Calculations on the fcc Cu(111) / 7.5 B atoms per nm² / fcc Cu(111) junction (listed from the bottom up, close-packed rows parallel, the two leads aligned) with r2SCAN (remark: an idealized interface) yield a net Bader charge per unit area of the B of -1.8 e/nm². Calculations on an O atom (bonded to 2 In and 1 Ga; 3.02 Å from the defect) at an O vacancy holding one H (charge -1; as H on metal; the missing O was bonded to 2 Ga and 1 Zn; nearest metals Ga at 1.6 Å, Zn at 1.6 Å, Ga at 1.9 Å, Zn at 3.6 Å and Ga at 3.8 Å) in InGaZnO<sub>4</sub> in the amorphous phase with r2SCAN (remark: not checked against measurements; a learned potential made the glass; metals trap two of the electrons, and in HSE06 such forms are almost never as stable as charge +1; includes a lasting rearrangement of the glass; without the cell's charged background, about 0.2 eV higher per unit of positive charge; with the core hole its sign may differ) yield an O 1s binding energy shift in the initial-state approximation, relative to the O mean in the pristine film of -0.41 eV and a defect-induced initial-state shift in the O 1s binding energy of the same atom of -0.29 eV. With r2SCAN molecular dynamics, we obtain for one impact of a neutral 5 eV H atom on rearranged form of amorphous Si3N4 with NH2 and NH (incident along the normal, on a line that passes 1.12 Å from N 4.2 Å below the top and 0.41 Å from Si 5.2 Å below the top, slab at 0 K) (remark: not checked against measurements; the total energy wasn't well conserved; the error in the total energy is over a tenth of the energy lost; one trajectory, not a mean; a learned potential made the glass) a final translational energy E<sub>f</sub> of scattered H of 4.01 eV and a final-to-initial energy ratio of scattered H of 80.1 %. With RPBE//rev-vdW-DF2, we obtain for an adlayer of Cp on Mo/N-terminated β-Mo2N(001) (1.08 nm² cell) (remark: not checked against measurements) an E<sub>f</sub> per adsorbate at 0.9 nm⁻² (average, referenced to CH<sub>4</sub>(g) and H<sub>2</sub>(g)) of 5.86 eV, an E<sub>f</sub> per adsorbate at 1.9 nm⁻² (average, referenced to CH<sub>4</sub>(g) and H<sub>2</sub>(g)) of 5.90 eV, an E<sub>f</sub> per adsorbate at 2.8 nm⁻² (average, referenced to CH<sub>4</sub>(g) and H<sub>2</sub>(g)) of 6.10 eV, an E<sub>f</sub> per adsorbate at 3.7 nm⁻² (average, referenced to CH<sub>4</sub>(g) and H<sub>2</sub>(g)) of 6.37 eV and an E<sub>f</sub> per adsorbate at 4.6 nm⁻² (average, referenced to CH<sub>4</sub>(g) and H<sub>2</sub>(g)) of 6.89 eV. With r2SCAN+rVV10, we obtain for Hf<sub>0.5</sub>Zr<sub>0.5</sub>O<sub>2</sub> doped with 12.5% V (cation-site basis) in the polar orthorhombic Pca2_1 phase, with 3.12% cation vacancies (cation-site basis) as charge compensation (stress-free, one quasi-random Zr14Hf13V4O64 cell) (remark: linear only in small fields) a one third of the trace of the static dielectric tensor at fixed strain of 34.9, an ε<sub>11</sub>^S (static, a = long axis) of 26.2, a static relative permittivity ε<sub>r</sub> along the b axis at constant strain of 31.0 and an ε<sub>33</sub>^S (static, polar axis c) of 47.4. Calculations on a surface O atom (bonded to Si, and to Y of the adsorbate; level with the adsorbate-free surface's top heavy atom; one of 2 alike) beside the adsorbed product of the step Y-O-H* + HfCl4 → Y-O-HfCl3* + HCl (earlier: YCp3 binds at O-H and loses Cp as CpH, then H2O replaces the grafted group's Cp with OH, releasing CpH (twice)) on (101)-oriented α-cristobalite SiO<sub>2</sub> with a single-silanol surface concentration of 4.9 × 10¹⁴ cm⁻² (coverage 0.61 per nm²) with r2SCAN+rVV10 (remark: one OH had gained or lost an atom beforehand, which the equation doesn't show; the product may have lower forms) yield an interatomic distance between bonded O and Si atoms of 1.58 Å and an O(surface)-Y(adsorbate) bond distance of 2.10 Å. With RPBE//r2SCAN+rVV10, we obtain for the ligand transfer F* + SiHCl(CH3)2 → Cl* + SiHF(CH3)2, which hands Cl to a top Al atom (originally bonded to 2 O and 2 F) on a-Al<sub>2</sub>O<sub>3</sub> surface, F surface density 7.2 nm⁻² (1.11 nm² cell) (remark: r2SCAN+rVV10 missed its lab check on barriers; one patch of a glass that a learned potential made; the barrier may be largely the molecule's release from another site; the surface is metastable, as it has a lower form) an activation energy from the adsorbed state of 0.85 eV, a transition-state energy relative to the separated reactants of 0.79 eV and a reverse reaction barrier with the products still adsorbed of 0.56 eV. Calculations on a Ga atom (bonded to 1 H at 1.88 Å and 4 N at 1.97 to 2.00 Å; bonded to the added H; 4.0 Å into the GaN from the interface at the N face (000-1) of GaN) at interstitial H (charge -1; 4.6 Å into the GaN from the interface at the N face (000-1) of GaN) in a stack of SiO<sub>2</sub>/GaN system (polar GaN orientations) with r2SCAN ΔSCF on HSE06 geometries (remark: atoms' shifts narrowly missed their lab check; one small model of the interface) yield an E<sub>B</sub>(Ga 2p, with defect) − E<sub>B</sub>(Ga 2p, same atom without defect) of -0.66 eV. Calculations on ZnMe2 adsorbed on bare C54-TiSi2(001) (coverage 0.64 per nm², intact) with r2SCAN+rVV10 (remark: not checked against measurements; the thin slab distorts; the surface is metastable, as it has a lower form) yield an adsorption energy, negative when adsorption is favourable of -2.04 eV. Calculations on gaseous TaCl4(OMe) with PBE0-D3(BJ) yield a μ of 3.96 D, an energy of the highest occupied molecular orbital of -8.66 eV, a calculated HOMO-LUMO separation of 6.05 eV, a vibrational zero-point energy of 124.4 kJ mol⁻¹, an absolute entropy at 298 K (standard state) of 446 J/(mol K) and a harmonic wavenumber of the strongest infrared band of 1209 1/cm. Calculations on the gas-phase ligand exchange WF6 + SiCl4 → WClF5 + SiCl3F with transition-state theory with Eckart tunneling on ωB97M-V//ωB97X-D3(BJ) (remark: not checked against measurements) yield a log10 of the per-collision reaction probability at 100 °C in the high-pressure limit of -24.1, a log10 of the per-collision reaction probability at 200 °C in the high-pressure limit of -20.1, a log10 of the per-collision reaction probability at 300 °C in the high-pressure limit of -17.5 and a log10 of the per-collision reaction probability at 400 °C in the high-pressure limit of -15.6. Calculations on interstitial Re in diamond cubic Si (Fd-3m) (charge -1, spin 1, about Td symmetry, nucleus: Si with 4 Si at 2.35 to 2.38 Å and 1 Re at 2.71 Å, 2.71 Å from the atom with the most spin, mean of 6 alike) with r2SCAN on HSE06 geometries (remark: sensitive to the k-mesh) yield an integrated spin magnetization in the atom's Voronoi volume of 0.008 electrons. With r2SCAN+rVV10, we obtain for one Bi atom on free-standing monolayer InSe with one Se vacancy in the upper face (where it lands from above) (remark: this method missed its lab check) an atom height above the monolayer mid-plane of 3.30 Å. With RPBE, we obtain for interfacial Ta at coincident Mo(001)/TiN(001) (one solute atom per 0.79 nm², matched at 8:9 surface cells, rotated by 45°, TiN strained by -0.7% and -0.7%) (remark: not checked against measurements; an idealized interface, with no sites tried inside the TiN) a segregation energy at the preferred site with respect to the substitutional position in bulk Mo (negative = exothermic) of -0.35 eV. With r2SCAN, we obtain for Ru (ruthenium metal) (P6<sub>3</sub>/mmc) (in uniaxial strain normal to (11-20), lateral lattice held) (remark: not checked against measurements; approximate; only a few wavevectors were tested) a Cauchy stress at the first lattice instability (soft-phonon type) of 40.7 GPa and a critical engineering tensile strain ε<sub>c</sub> for the first lattice instability of 11.9 %. With ωB97M-V//ωB97X-D3(BJ), we obtain for anion dissociation (IrHCl2⁻ → IrCl2 + H⁻, gas phase) (remark: not checked against measurements) an E<sub>diss</sub> at 0 K of 4.85 eV. With r2SCAN on r2SCAN+rVV10 geometries, we obtain for one N2 molecule in amorphous SiOCN containing 11 atomic percent hydrogen (modeled as Si<sub>40</sub>O<sub>40</sub>N<sub>18</sub>C<sub>10</sub>H<sub>14</sub>) (at one cell's bottleneck, in a ring of 9 Si, 2 C, 4 N and 3 O atoms, centred 1.93 Å from the nearest atom of the undisturbed glass, closest contact N to H 2.42 Å) (remark: not checked against measurements; the glass is a bond-switching model; for the intact gas, which may also react with the glass) an energy barrier for permeation from the gas phase to the highest saddle point on the most favourable path through the glass of 1.35 eV and a migration barrier from the lowest-energy site to the highest saddle point on the most favorable path through the glass of 1.46 eV. With RPBE//rev-vdW-DF2, we obtain for the reaction Al(C2H5)Br2* → AlBr2* + C2H5* on Al/Sc-terminated Al3Sc(111) a forward activation barrier from the adsorbed reactant of 1.03 eV and an E<sub>TS</sub> − E(gas-phase reactant) of 0.12 eV. With B2GP-PLYP-D3(BJ)//ωB97X-D3(BJ), we obtain for gaseous ZrF2(OH)2 (name: difluorodihydroxozirconium) (remark: not checked against measurements; the ion is at best metastable; a dipole-bound anion wouldn't show in this basis) an adiabatic electron affinity of -0.13 eV. Calculations on the dissociative attachment process e + RuOF<sub>3</sub> → F⁻ + RuOF<sub>2</sub> in the gas phase with r2SCAN-D4//ωB97X-D3(BJ) (remark: not checked against measurements) yield a minimum energy thermochemically required for the reaction at 0 K of 0.19 eV. Calculations on the gas-phase reaction AsH2(tBu) + H2O → AsH2(OH) + isobutane with CCSD(T)//PBE0-D3(BJ) (remark: not checked against measurements; the barrier from the reactants' complex may be much higher) yield an enthalpy of activation, ΔH‡, at T = 298 K for a single step, with separated reactants as the zero of enthalpy of 274.2 kJ mol⁻¹. Calculations on the gas-phase reaction InH2(OiPr) → InH2 + OiPr with ωB97M-V//PBE0-D3(BJ) (remark: not checked against measurements) yield a reaction enthalpy for bond cleavage at 298 K of 332.3 kJ mol⁻¹, a Δ<sub>r</sub>G (298 K, 1 bar) of 284 kJ mol⁻¹, a Δ<sub>r</sub>G (500 K, 1 bar) of 251 kJ mol⁻¹ and a Δ<sub>r</sub>G (700 K, 1 bar) of 218 kJ mol⁻¹. With PBEsol on r2SCAN geometries, we obtain for an extra Li atom in borosilicate glass with four B to 15 Si (charge 0, mean over cells) (remark: not checked against measurements; the glass is a bond-switching model; charge or spin leaves the guest in some cells; a lower path may be missing) an overall barrier to travel 10 Å from the most stable position of 0.98 eV. With r2SCAN+rVV10, we obtain for w-GaN:Y with Y at 33.3% of cation sites ((0001) film at +3% biaxial strain, one quasi-random Ga32Y16N48 cell) a ρ of 5.500 g/cc, an effective polar optical phonon frequency in the plane normal to c of 443 1/cm and an effective polar phonon frequency along the c axis of 366 1/cm. With HSE06 on r2SCAN geometries, we obtain for an O atom (bonded to 4 In at 2.09 to 2.31 Å) in amorphous In-Zn mixed oxide with a molar In-to-Zn ratio of 2:1 (defect-free, quenched sample 1) (remark: such values missed their lab check; a learned potential made the glass; the sign means little, as η is near 1) an electric quadrupole coupling constant C_Q of the O-17 nucleus of 2.98 MHz. Calculations on an Au<sub>Si</sub> center in 4H-silicon carbide (P6<sub>3</sub>mc) (4H polytype, hexagonal (h) Si site, neutral, 3 unpaired electrons, 1e20 defects/cm³, averaged over directions) with PBEsol (partly with r2SCAN force constants) + T-matrix and Boltzmann transport (remark: the same calculation in r2SCAN missed its lab check; leaves out scattering by the defect's spin or reorientation; from a small supercell, whose images affect the defect strongly) yield a suppression of the phonon thermal conductivity at 300 K of 69 % and an increase in thermal resistivity at 300 K of 5.3 m K/kW. With r2SCAN, we obtain for Ru migration by the vacancy mechanism in RuTi (Pm-3m) (self-diffusion) (remark: not checked against measurements; an upper bound; activation energies built on it missed their lab check) a migration energy for three-dimensional diffusion of 4.31 eV. With rev-vdW-DF2, we obtain for CH<sub>3</sub>CHCH(ads) → CH<sub>3</sub>CCH(ads) + H(ads) on ε-TaN(10-11) (N termination) (remark: not checked against measurements) a Δ<sub>r</sub>E for separately adsorbed species of -0.83 eV. Calculations on magnesium- and zirconium-codoped wurtzite GaN, with 16.7% and 16.7% of cation sites occupied, respectively ((0001) film at 0% biaxial strain, one quasi-random Ga32Mg8Zr8N48 cell) with PBEsol (remark: not checked against measurements) yield a k_t² of 10.0 %. With HSEsol, we obtain for a Hf<sub>i</sub> center in m-hafnium dioxide (in its lowest form at each charge) (remark: a doubtful state; not checked against measurements) a V<sub>rel</sub> (q = +4, E<sub>F</sub> = VBM) of 17.0 Å³, a V<sub>rel</sub> (q = +4, E<sub>F</sub> = CBM) of 24.3 Å³, a biaxial strain coefficient of the formation energy ((001) plane, tensile strain positive) in charge state +4, Fermi energy at the valence-band maximum of -243 meV/% and a formation energy change per unit tensile strain under [100] uniaxial stress, q = +4, E<sub>F</sub> at the valence band maximum of 10 meV/%. Calculations on the surface reaction Ti(NH)F<sub>4</sub>(a) → Ti(NH)F<sub>3</sub>(a) + F(a) over TiN(100) with non-spin-polarized r2SCAN+rVV10//rev-vdW-DF2 in VASP (remark: the same calculation in rev-vdW-DF2 missed its lab check; these minima needn't be the lowest) yield a forward activation energy from the local minimum immediately preceding the transition state of 1.335 eV and a reverse barrier from the local minimum just after the transition state of 0.796 eV. Calculations on one tantalum atom on free-standing monolayer 1H-WSe<sub>2</sub> with a vacancy of one tungsten and all its six selenium neighbours with RPBE on r2SCAN+rVV10 geometries (remark: not checked against measurements; may not be converged; the empty opening is metastable; leaving the opening costs more) yield a through-sheet diffusion barrier from where the atom lands of 0.66 eV.